Computed values

We ran rev-vdW-DF2 on solid C12H37B2N5Si2 (SMILES CN(C)B(N[Si](C)(C)C)N(B(N(C)C)N(C)C)[Si](C)(C)C) (molecular solid crystallizing in P21/c, primitive cell containing 4 formula units) (remark: this method missed its lab check on differences between like compounds; melting and decomposition are ignored; this functional's sublimation energies depend on the pseudopotentials) and found that its log10 VP (Pa, 25 °C) is -2.6, its log10 VP (Pa, 75 °C) is 0.3, its log10 VP (Pa, 125 °C) is 2.4, its log10 VP (Pa, 175 °C) is 4.1 and its solid–vapour equilibrium temperature at 1 Torr is 390 K.
When Ga on Hf's site next to La on Zr's site in HfZrO4 (space group Pc) (polar orthorhombic phase, Hf and Zr in alternate (001) planes, charge -2, atom: Ga with 6 O at 1.88 to 2.44 Å, part of the defect) is calculated with r2SCAN ΔSCF (remark: such values missed their lab check, which had only other elements), the Ga 2p BE shift referenced to the gallium-on-hafnium defect with charge -1 is -0.20 eV, the initial-state Ga 2p binding-energy shift with respect to the Ga_Hf defect with charge -1 is -0.21 eV and the core-hole screening contribution to the Ga 2p binding-energy shift with respect to substitutional Ga_Hf with charge -1 is 0.01 eV.
We ran RPBE//rev-vdW-DF2 on CH3CH(CH2)N adsorbed on Co/Si-terminated CoSi2(110) (remark: the same calculation in rev-vdW-DF2 missed its lab check) and found that its formation energy E_f with respect to gaseous CH4, NH3 and H2 is 3.17 eV.
When the reaction Ir(C2H4)2Cp(g) + 41/4 O2(g) → Ir(s) + 9 CO2(g) + 4 H2(g) + 5/2 H2O(g) is calculated with CCSD(T) with measured sublimation enthalpies, the ΔH(298 K) of reaction is -44.87 eV.
When one impact of a neutral 50 eV Ar atom on fluorinated m-HfO2(-111) (18.3 F/nm²) (normal incidence, aimed 0.1 Å from the highest atom (F), path passing 0.08 Å from F 1.8 Å above the top and 0.69 Å from Hf at the top, slab at 0 K) is calculated with r2SCAN+rVV10 on r2SCAN geometries (remark: not checked against measurements; one trajectory, not a mean), the permanent energy change of the relaxed substrate and any sputtered or scattered species at rest, referenced to the unbombarded substrate and free projectile is 7.97 eV.
When the dissociation of adsorbed SiHF into adsorbed SiH and F on the Si/Ti-terminated Ti5Si3(0001) surface is calculated with rev-vdW-DF2 (remark: this method missed its lab check; the program warned about an electronic state; the barrier may be too low, as DFT didn't follow the whole path), the intrinsic activation energy of the surface step, from the adsorbed reactant is 0.18 eV.
We ran RPBE//rev-vdW-DF2 on the reaction Ni(CH2CHCH2)(Cp)* → Ni(CH2CHCH2)* + (Cp)* on Al/Ni-terminated NiAl(110) precovered with 2.1 CH3CH(CH2)CH3 per nm² (0.94 nm² surface supercell) (remark: DFT didn't follow the whole path; the clean surface's value is doubtful; it binds differently on the clean surface) and found that its transition-state energy relative to that on the clean surface, both referenced to the gas phase is 0.06 eV.
When the reaction NH2* + MeOH → OMe* + NH3 (surface group's replacement) on amorphous Si2N2O with 1.7 NH2, 3.4 OH and 3.4 NH per nm² (1.18 nm² surface cell) is calculated with r2SCAN+rVV10 (remark: its edge-sharing tetrahedra may be unusually reactive; one patch of a glass that a learned potential made), the zero-point vibrational energy (ZPVE) correction to the energy of reaction, from separated reactants to separated products is -0.02 eV.
We ran DD-PBE0 on r2SCAN geometries on an extra W atom in amorphous Si3N4 (charge 0, mean over cells' lowest sites) (remark: not checked against measurements; a learned potential made the glass; the guest binds to a flaw of the glass in some cells; the glass settled further in some cells) and found that its E_sol (ref. free W atom) is -4.53 eV.
We ran PBEsol on the band of the Si-O stretch of O bonded to Ru and Si (mixed with the bend of CH bonded to two C and Ru; C-C stretch of CH bonded to two C and Ru; 2 modes per cell) at the reacting site before the step O-Ru(C5H5)* + H2O → O-Ru(OH)* + CpH (earlier: RuCp2 binds at O-H and loses Cp as CpH) on α-cristobalite SiO2(101) with a single-silanol density of 4.9 nm⁻² (1.6 nm² supercell) (remark: such values missed their lab check in r2SCAN+rVV10) and found that its harmonic freq. (intensity-weighted avg.) is 989 cm^-1.
When Be substituting for Mo (BeMo) in 2H-MoSe2 (space group P6_3/mmc) is calculated with DD-RSH-CAM, the nearest-neighbour Be–Se distance, charge state 0 is 2.15 angstrom, the Be off-site displacement, q = 0 is 0.83 angstrom, the nearest-neighbour Be–Se distance, charge state -1 is 2.15 angstrom, the Be off-site displacement, q = -1 is 0.78 angstrom, the nearest-neighbour Be–Se distance, charge state -2 is 2.16 angstrom and the Be off-site displacement, q = -2 is 0.74 angstrom.
We ran LDA on AlN with dual cation substitution by Zn (16.7%) and Ge (16.7%) in the layered-hexagonal (h-BN-type) phase, layers held planar (zero stress, one Al32Zn8Ge8N48 special quasirandom structure (SQS)) (remark: not checked against measurements) and found that its a-axis lattice parameter is 3.286 angstrom and its c-axis length is 4.272 angstrom.
When a Ga atom (with a share of the trapped electrons; neighbours O at 1.86, 1.91 and 1.92 Å; nearest metal Ga at 2.49 Å; 1.53 Å from the defect) at an O vacancy (charge 0; the missing O was bonded to 3 Ga; nearest metals Ga at 1.5 Å, Ga at 1.5 Å, Ga at 2.4 Å, Ga at 2.9 Å and Ga at 3.3 Å) in amorphous ternary oxide containing gallium and zinc in a mole ratio of 5 to 1 is calculated with LAK ΔSCF on r2SCAN geometries (remark: not checked against measurements; a learned potential made the glass), the XPS chemical shift ΔEb of the Ga 2p level relative to its mean in the defect-free film is -1.01 eV.
We ran r2SCAN+rVV10 on the reaction Ti-O + NH3 → Ti-NH2 + H-O of one molecule with one Ti-O bond in a-SrTiO3 (one typical site, d(Ti–O) = 1.78 Å, ∠Ti–O–X = 99°, 108° and 133° to this bond, attacked Ti coordination 4 O, leaving O coordination 1 Ti + 3 Sr) (remark: this method missed its lab check on reaction energies; a learned potential made the glass; other bonds change too; the search is unsure in glasses with a metal; the attacked bond doesn't fully break) and found that its reaction Gibbs energy at 25 °C and 1 bar partial pressure of each gas is 1.99 eV, its reaction Gibbs energy at 400 °C and 1 bar partial pressure of each gas is 2.64 eV and its reaction Gibbs energy at 900 °C and 1 bar partial pressure of each gas is 3.47 eV.
We ran RPBE + dilute-defect thermodynamics on an added Hf atom in HfSi (space group Pnma) (having taken the site of one Si, which it pushed off) (remark: not checked against measurements) and found that its E_f,eff (low T, stoichiometric composition) is 7.47 eV.
We ran PBEsol ΔSCF on r2SCAN+rVV10 geometries on a C atom (in C8H20N2Ti; bonded to 2 H, N and C; one of 4 alike) of the adsorbed product of the step O-H* + O-Ti(NEt2)3* → (O)2Ti(NEt2)2* + HNEt2 (earlier: Ti(NEt2)4 binds at O-H and loses NEt2 as HNEt2) on hydroxylated anatase TiO2(001), with 4.7 terminal OH per nm² (coverage 0.78 per nm²) (remark: its lab check passed, but had no case like this; the real surface's full reconstruction is left out; the product may have lower forms) and found that its C 1s core-level binding energy (CLBE, from the surface's pre-adsorption vacuum level, aligned to one measured peak) is 291.01 eV.